DFT results

Crystal & Space group & Case & measured & Method & net magnetic moment μ [μB per atom] \\
\hline
Pt₃Fe & Pm3̄m, No. 221 & keeping the Ni₃Fe lattice & unstrained Pt3Fe (disordered, Fm-3m): saturation moment per atom = 1 μB (disordered by plastic deformation, 24.9 at.% Fe) & LAK & 1.10 \\